DFT results

| formula | symmetry | system | functional | remark | result |
|---|---|---|---|---|---|
| monoclinic BiGdO$_4$ | P2$_1$/c | at 300 K | r²SCAN | - | cubic anharmonic force as a percentage of the harmonic force at classical thermal displacements 15; percentage contribution of four-phonon processes to the scattering of heat-carrying phonons 10; percent of lattice heat conduction due to interband phonon tunneling 11 |
| triclinic Al$_3$N$_5$Sr$_3$ | P$\bar{1}$ | at 300 K | r²SCAN | - | κ$_L$,a 5.6 W/mK; lattice thermal conductivity along the b axis 5.2 W/mK; κ$_{lat}$ (c axis) 6.1 W/mK |
| hexagonal Ca$_5$FP$_3$ | P6$_3$/mcm | free holes | HSE06+SOC | - | Seebeck coefficient at 600 K and a carrier concentration of 1e+18 cm⁻³ 402 uV/K; Seebeck coefficient at 600 K and a carrier concentration of 1e+19 cm⁻³ 213 uV/K; Seebeck coefficient at 600 K and a carrier concentration of 1e+20 cm⁻³ 73 uV/K |
| monoclinic Cu$_2$In$_2$S$_5$Zn | Cm | n-type conduction | r2SCAN+SOC | The undoped crystal's own electrons and holes change the coefficient by 10 μV/K or more up to 10¹⁸ per cm³ at 600 K and up to 10¹⁹ at 900 K, and the second set's often at heavier doping and lower temperature too. Those values hang on the gap, and on giving electrons and holes the same relaxation time. r2SCAN usually makes a gap too narrow. HSE06 gives these bands a gap of 1.17 eV | Seebeck coefficient at 900 K and a carrier concentration of 1e+18 cm⁻³ -150 uV/K; Seebeck coefficient at 900 K and a carrier concentration of 1e+19 cm⁻³ -168 uV/K; Seebeck coefficient at 900 K and a carrier concentration of 1e+20 cm⁻³ -79 uV/K |